First-principles data

Compound, Symmetry, Theory, Result, observed
AlB2-type zirconium diboride, -, r2SCAN, mass per unit volume 6.07 g/cm^3; E_hull (compound itself excluded from the hull) -279 meV atom⁻¹; cohesive energy per atom 7.09 eV/atom; density of states at the Fermi level 0.09 per eV per atom, "density = 6.085 g/cm³, cohesive energy = 484.15 kcal/mol (derived from the formation enthalpy)"
FeB-type thorium monosilicide, -, r2SCAN, mass per unit volume 8.86 g/cm^3; E_hull (compound itself excluded from the hull) -31 meV atom⁻¹; cohesive energy per atom 6.02 eV/atom; density of states at the Fermi level 0.54 per eV per atom, "density = 9.08 g/cm³ (FeB type, x-ray)"
Cu23SnO24, P-1, r2SCAN+U, mass per unit volume 6.48 g/cm^3; E_hull (compound itself excluded from the hull) 53 meV atom⁻¹, -
Nd₂Mn₃CuGe₄, No. 115, r2SCAN, mass per unit volume 7.19 g/cm^3; E_hull (compound itself excluded from the hull) 13 meV atom⁻¹; density of states at the Fermi level 0.44 per eV per atom, -
Zr₃S₄, No. 12, r2SCAN, mass per unit volume 4.79 g/cm^3; E_hull (compound itself excluded from the hull) 45 meV atom⁻¹; cohesive energy per atom 5.95 eV/atom; density of states at the Fermi level 0.45 per eV per atom, -
MgPd₄Au₄, No. 139, r2SCAN, mass per unit volume 14.17 g/cm^3; E_hull (compound itself excluded from the hull) 9 meV atom⁻¹; cohesive energy per atom 3.84 eV/atom; density of states at the Fermi level 0.32 per eV per atom, -
LaAc4Pt4, C2/m, r2SCAN, mass per unit volume 10.33 g/cm^3; E_hull (compound itself excluded from the hull) 11 meV atom⁻¹; cohesive energy per atom 5.69 eV/atom; density of states at the Fermi level 0.61 per eV per atom, -
Bi₂PdO₄, No. 130, r2SCAN, mass per unit volume 8.77 g/cm^3; E_hull (compound itself excluded from the hull) -15 meV atom⁻¹; cohesive energy per atom 3.96 eV/atom, "density = 8.937 g/cm³ (tetragonal, Bi2CuO4 type, X-ray density, X-ray diffraction)"
SrZr(BO₃)₂, No. 148, r2SCAN, mass per unit volume 4.02 g/cm^3; E_hull (compound itself excluded from the hull) -3 meV atom⁻¹; cohesive energy per atom 6.86 eV/atom, -
BaCu7Ga6, Ibam, r2SCAN, mass per unit volume 7.84 g/cm^3; E_hull (compound itself excluded from the hull) -30 meV atom⁻¹; cohesive energy per atom 3.58 eV/atom; density of states at the Fermi level 0.21 per eV per atom, -
Lu16Zr15TiO56, Cm, r2SCAN, mass per unit volume 6.16 g/cm^3; E_hull (compound itself excluded from the hull) 127 meV atom⁻¹; cohesive energy per atom 7.29 eV/atom, -
Pb₂Y₂O₇, No. 227, r2SCAN+rVV10, mass per unit volume 7.76 g/cm^3; E_hull (compound itself excluded from the hull) -40 meV atom⁻¹; cohesive energy per atom 5.52 eV/atom, -